Ta-Zn-Al compound TaZnAl2 in I-4m2, #119
functional: HSE12s
bulk modulus: 134 GPa

HZO (HfZrO4) in Cmmm, #65
functional: r²SCAN
bulk modulus: 224 GPa